Within HSE, VTa5Pt2 (P-4m2) is found to have a density of states within about 0.2 eV of the Fermi energy of 0.526 states/eV per atom, a near-EF spin polarization of 10.13 % and a largest on-site spin moment of 1.613 Bohr magnetons.
Within GGA-PBEsol, Hg₂GeSiAs₄ (I4̄2m) is found to have a density of states within about 0.2 eV of the Fermi energy of 0.224 states/eV per atom.
Within LDA, GaAl2N2P (P3m1) (-2.25% uniaxial strain along [11-20], other dimensions held) is found to have a density of states within about 0.2 eV of the Fermi energy of 0.101 states/eV per atom, an energy relative to the unstrained structure of 5.073 meV/atom and a σ (uniaxial, tension positive) of -5.270 GPa.
Sc2ZrZn (P4/mmm) was studied in r²SCAN, where its density of states within about 0.2 eV of the Fermi energy equals 0.986 states/eV per atom.
Within GGA-PBEsol, MnSi₂ (P6₄22) (at the lattice parameters of VSi₂) is found to have a density of states within about 0.2 eV of the Fermi energy of 0.410 states/eV per atom, a near-EF spin polarization of 94.93 % and a largest on-site spin moment of 1.115 Bohr magnetons.
Within MS-B86bl, B2 PdCu (Pm-3m) (at 4 GPa) is found to have a density of states within about 0.2 eV of the Fermi energy of 1.001 states/eV per atom and a ⟨vF⟩ of 3.150 10⁵ m/s.
Ru₂CuAl₃ (Cmmm) was studied in rev-vdW-DF2, where its density of states within about 0.2 eV of the Fermi energy equals 0.326 states/eV per atom.
TiTaIr2 (Pm) was studied in GGA-PBEsol, where its density of states within about 0.2 eV of the Fermi energy equals 0.731 states/eV per atom, its ⟨vF⟩ equals 3.526 10⁵ m/s, its G_VRH equals 70.37 GPa, its polycrystalline Young's modulus (Hill) equals 192.8 GPa, its isotropically averaged Drude plasma energy equals 4.490 eV and its orientation-averaged ρλ product equals 11.10 10⁻¹⁶ Ω m².